{"compound": "Lu2CCl2", "space_group": "#164", "system": "lattice fixed to that of Sc2CCl2", "method": "mBEEF", "electron effective mass m* [m_0]": 0.39}
{"compound": "LiScRhSb", "space_group": "#216", "method": "GGA-PBEsol", "compression modulus [GPa]": 119}
{"compound": "MgPd2Ga", "space_group": "#225", "method": "GGA-PBEsol", "stiffness matrix element C44 [GPa]": 71.84, "VRH Poisson's ratio": 0.398}
{"compound": "C8H6F3NO", "space_group": "#2", "system": "3 GPa", "method": "B3PW91", "calculated bandgap [eV]": 4.55}
{"compound": "CBr3F3Ge", "space_group": "#12", "system": "4 GPa", "method": "rVV10", "calculated bandgap [eV]": 2.64}
{"compound": "TiIrO3", "space_group": "#161", "method": "r²SCAN", "formation energy [eV atom⁻¹]": -1.87}
{"compound": "CdAsI", "space_group": "P21/m", "method": "LDA", "remark": "doubtful: it includes the strain energy of another functional's geometry", "formation energy [eV atom⁻¹]": -0.36}
{"compound": "GeMo2C2Sn", "space_group": "I-4m2", "method": "r²SCAN", "remark": "doubtful: it includes the strain energy of another functional's geometry", "formation energy [eV atom⁻¹]": 0.82}
{"compound": "C10H6Tl2F4N4", "space_group": "#12", "system": "3 GPa", "method": "LDA", "electron effective mass m* [m_0]": 1.42}
{"compound": "Gd3Al5O12", "space_group": "Ia-3d", "method": "PET-OMat-S (machine-learned potential)", "volume per atom [Å³ per atom]": 11.4}
{"compound": "MgSn2Se2Te", "space_group": "#42", "method": "LDA", "formation energy [eV atom⁻¹]": -0.62}
{"compound": "HfTi2Cr2N5", "space_group": "#160", "system": "(10-10) biaxial strain, ε = -1.2%", "method": "r²SCAN", "length of lattice vector a [Å]": 3.049, "c-axis lattice parameter [Å]": 35.85, "ρ_calc [g/cc]": 7.812, "nearest-neighbor distance averaged over all atoms [Å]": 2.095, "minimum first-shell distance around Cr [Å]": 2.051, "longest center-to-vertex distance in the Cr coordination polyhedron [Å]": 2.126}
{"compound": "FePdMg2N", "space_group": "#123", "method": "PBEsol+SOC", "magnetic moment per atom [μ_B/atom]": 0.03}
{"compound": "MgSc2O4", "space_group": "#64", "system": "lattice fixed to that of MgLu2O4", "method": "mBJ", "electron effective mass m* [m_0]": 1.76}
{"compound": "Nb5Se2", "space_group": "I4/mmm", "method": "r2SCAN+D3(BJ)", "lowest zone-center optical phonon frequency (negative if imaginary) [cm^-1]": 23.33}
{"compound": "MgZrNi4", "space_group": "F-43m", "method": "EAM (force field)", "polycrystalline longitudinal elastic wave velocity v_l [km s⁻¹]": 5.628, "S-wave velocity of the polycrystalline material [km s⁻¹]": 2.875, "Debye temperature from elastic constants [K]": 398.9}